B2 ScRu in Pm-3m, (110) surface, 13.6 Å film; GGA-PBE; density of states within about 0.2 eV of the Fermi level 0.867 states/eV per atom
MoSi2-type Ti₂Zn; RPBE; density of states within about 0.2 eV of the Fermi level 0.977 states/eV per atom; mean Fermi velocity 2.739 10⁵ m/s
WC-type NbN in P-6m2, (11-20) surface, 4.4 Å film; PW91; density of states within about 0.2 eV of the Fermi level 0.844 states/eV per atom
NZr(101̄0) surface in P6₃/mmc, slab thickness = 10.9 Å; PW91; density of states within about 0.2 eV of the Fermi level 0.390 states/eV per atom